Computed values

[AM05] Rb2CdGeS4 in I-4: hole mass (harmonic mean over directions) = 1.134 m_e
[HISS] ordered Cd0.5Hg0.5S0.75Te0.25 in Pc: hole mass (harmonic mean over directions) = 0.329 m_e, energy of mixing from Hg4S3Te and Cd4S3Te in the Pmn21 structure = 1.252 meV/atom
[optB88-vdW] AgZnInS3 in Cm (remark: doubtful): hole mass (harmonic mean over directions) = 1.056 m_e
[PBEsol] InCuHfSe3 in Cmcm (remark: doubtful: the gap is so narrow that the bands may be inverted): hole mass (harmonic mean over directions) = 0.172 m_e
[r²SCAN] Rb2CuAuC4 in Pmmm (remark: doubtful): hole mass (harmonic mean over directions) = 1.020 m_e
[r2SCAN+SOC] SrCa2Sb2 in P-3m1: hole mass (harmonic mean over directions) = 0.499 m_e
[MS1] Sc3InS6 in R3: hole mass (harmonic mean over directions) = 0.584 m_e
[r²SCAN] Cd2Mg5O7 in R3m: hole mass (harmonic mean over directions) = 1.179 m_e
[vdW-DF-cx] LiBa2AgSb2 in P-6m2: hole mass (harmonic mean over directions) = 0.108 m_e
[r²SCAN] K5AuO2Te in P4/mmm: hole mass (harmonic mean over directions) = 2.067 m_e
[BLYP] Rb2BiSbO4 in C2: hole mass (harmonic mean over directions) = 2.282 m_e
[AK13] ordered NaIn0.5Ga0.5Se2 in I-4: hole mass (harmonic mean over directions) = 1.073 m_e